Computed values

crystal & symmetry & method & rigidity modulus [GPa] & E [GPa] & Poisson coefficient & density [g/cc] & bulk modulus under hydrostatic loading [GPa] & universal anisotropy index A^U & measured \\
\hline
Pt₅Fe & C2/m & r2SCAN & 84.0 & 227 & 0.35 & 19.1 & 251 & 0.48 & - \\
Mn₂ZnO₄ & I4₁/a & r2SCAN+U & 58.5 & 158 & 0.35 & 5.30 & 173 & 1.0 & Mn2ZnO4 (I41/amd): bulk modulus 197 GPa; Mn2ZnO4 (hetaerolite, I41/amd): density 5.2 g/cm³ \\
Cr₂SeS₂ & Immm & r2SCAN & 48.9 & 122 & 0.25 & 4.32 & 79.5 & 0.96 & - \\
Ga₂MnBaGe & P4/mmm & r2SCAN & 38.7 & 93.4 & 0.21 & 6.08 & 53.2 & 1.9 & - \\
Y4ZnSe3 & Pm-3m & r2SCAN & 43.4 & 109 & 0.26 & 5.63 & 75.5 & 1.2 & - \\
Ni2Ge3 & Pnma & r2SCAN & 64.8 & 165 & 0.28 & 7.61 & 118 & 1.2 & - \\
CuPd₄Sr₂As₃ & P4̄m2 & r2SCAN & 29.3 & 79.8 & 0.36 & 7.61 & 96.3 & 0.86 & - \\
Pb₂SiSe₄ & P2₁/c & r2SCAN+rVV10 & 11.6 & 29.3 & 0.26 & 6.34 & 20.2 & 1.4 & - \\
Ru₃FeO₆ & Cmmm & r2SCAN+U & 67.5 & 183 & 0.35 & 6.83 & 198 & 0.83 & - \\
In₃Ir₂NiMg₃ & P6̄2m & r2SCAN & 44.5 & 118 & 0.32 & 9.15 & 107 & 0.11 & - \\
In₃Pt₄Y₂Ge & P4̄m2 & r2SCAN & 31.9 & 87.8 & 0.38 & 11 & 119 & 0.56 & - \\
Ru₅CrSc₂B₂ & P4/mbm & r2SCAN & 114 & 297 & 0.30 & 8.66 & 246 & 0.10 & - \\